Calculated properties

Compound; Case; Functional; Remark; Result
amorphous mixed oxide of indium, gallium and zinc in the atomic proportions 4:2:3; "In atom (bonded to 5 O; 3.35 Å from the defect) at an O vacancy (charge +2; the missing O was bonded to 1 In, 1 Ga and 1 Zn; nearest metals Zn at 2.2 Å, In at 2.2 Å, Ga at 2.3 Å, Zn at 3.3 Å and In at 3.4 Å)"; HSE06 on r²SCAN geometries; "such values missed their lab check, which had only other elements; a learned potential made the glass"; quadrupole coupling C_Q of ¹¹⁵In 166 MHz
a-InGaZnO₄ cooled at a rate of 3 × 10¹² K/s; In atom (bonded to 6 O at 2.12 to 2.24 Å), defect-free, quenched sample 4; HSE06 on r²SCAN geometries; "such values missed their lab check, which had only other elements; a learned potential made the glass"; quadrupole coupling C_Q of ¹¹⁵In 110 MHz
amorphous In-Ga mixed oxide with a molar In-to-Ga ratio of 1:1; "In atom (with a share of the trapped electrons; neighbours O at 2.15 and 2.26 Å; nearest metal Ga at 2.87 Å; 3.63 Å from the defect) at an O vacancy holding one H (charge -1; as H on metal; the missing O was bonded to 3 In; nearest metals In at 1.6 Å, In at 2.1 Å, Ga at 3.1 Å, In at 3.5 Å and In at 3.6 Å)"; HSE06 on r²SCAN geometries; "such values missed their lab check, which had only other elements; a learned potential made the glass; it may ionize in a larger cell; metals trap two of the electrons, and in HSE06 such forms are almost never as stable as charge +1"; "quadrupole coupling C_Q of ¹¹⁵In -410 MHz; field-gradient asymmetry η 0.66"
amorphous mixed oxide of indium, gallium and zinc in the atomic proportions 3:1:2; "In atom (bonded to 6 O; 3.31 Å from the defect) at interstitial H (charge -1; as a hydroxyl; nearest metals Zn at 2.4 Å, Zn at 2.4 Å, Zn at 2.5 Å, In at 2.8 Å and In at 2.9 Å)"; HSE06 on r²SCAN geometries; "such values missed their lab check, which had only other elements; a learned potential made the glass; metals trap two of the electrons, and in HSE06 such forms are almost never as stable as charge +1"; quadrupole coupling C_Q of ¹¹⁵In 138 MHz